DFT results

rhombohedral Ni3VSeS3 (space group #160) by r2SCAN -> magnitude of CQ(V) 0.761 MHz, frequency of the uppermost V NQR line 0.163 MHz, electric field gradient (EFG) Vzz at selenium nuclei -10.6 ×10²¹ V/m², EFG asymmetry parameter η at the Se site 0.00, electric field gradient (EFG) Vzz at sulfur nuclei -5.39 ×10²¹ V/m², EFG asymmetry parameter η at the S site 0.01
Zr3TiPd2 (space group P4mm) by r2SCAN -> R(450 nm) 59 %, R(550 nm) 63 %, R(633 nm) 65 %, R(650 nm) 65 %
Lu4Hf3O12 (space group P-1) by r2SCAN -> average Bader charge of Lu 2.22 e, average Bader charge of Hf 2.71 e, average Bader charge of O -1.41 e
orthorhombic Hf4PdN2 (space group #63) by r2SCAN -> DOS(EF) (with SOC) 0.46 per eV per atom
monoclinic Rb3RhF6 (space group #12) by r2SCAN -> ⟨V_Bader⟩(Rb) 26.1 Å3, ⟨V_Bader⟩(Rh) 11.9 Å3, ⟨V_Bader⟩(F) 16.0 Å3
tetragonal CaY2Sn2 (space group #127) by r2SCAN -> bulk modulus B0 58 GPa
columbite-type MgV2O6 (space group #60) by r2SCAN+SOC -> valence-band spin splitting 0.00 meV, VB spin-splitting coefficient α 0.00 eV Å, SOC-induced conduction-band spin splitting 0.00 meV, spin-splitting parameter α of the conduction band 0.00 eV Å
Ba6Hf5S16 (space group I4/mmm) by r2SCAN+rVV10 -> average Bader charge of Ba 1.55 e, average Bader charge of Hf 2.25 e, average Bader charge of S -1.29 e
Ba2GeAsN (space group P21/m) by HSE06 -> calculated VBM–CBM gap 0.48 eV
rhombohedral InCrO3 (space group #148) by r2SCAN+U -> effective hole mass parallel to the ab plane 2.1 m₀, m*h,∥c 3.1 m₀
C4H4N2NiO10V4 (space group Cmcm) by r2SCAN+rVV10 -> hole eff. mass (b direction) 2.7 m₀, m*h,∥c 4.0 m₀, hole mass along the a-axis 24 m₀
orthorhombic Ba3Ga4Sn4 (space group #71) by r2SCAN -> calculated density 5.91 g/cm^3
cubic K5(CN2)3 (space group #229) by r2SCAN -> number of 3p electrons per potassium atom in filled states 6.0, occupied K 3p band centre relative to EF -12.78 eV, number of 2p electrons per carbon atom in filled states 2.0, occupied C 2p band centre relative to EF -4.31 eV, number of 2p electrons per nitrogen atom in filled states 4.0, occupied N 2p band centre relative to EF -2.56 eV
monoclinic BaV2F12 (space group #5) by r2SCAN+rVV10 -> hole eff. mass (b direction) 9.8 m₀, hole mass along the a-axis 20 m₀
YSF (space group Pnma) by r2SCAN+SOC -> valence-band spin splitting 0.00 meV, VB spin-splitting coefficient α 0.00 eV Å, SOC-induced conduction-band spin splitting 0.00 meV, spin-splitting parameter α of the conduction band 0.00 eV Å
rhombohedral Ti3Ru4Ga (space group #166) by r2SCAN -> number of 3d electrons per titanium atom in filled states 2.7, occupied Ti 3d band centre relative to EF -2.29 eV, number of 4d electrons per ruthenium atom in filled states 7.4, occupied Ru 4d band centre relative to EF -2.39 eV, number of 4s electrons per gallium atom in filled states 1.1, occupied Ga 4s band centre relative to EF -7.17 eV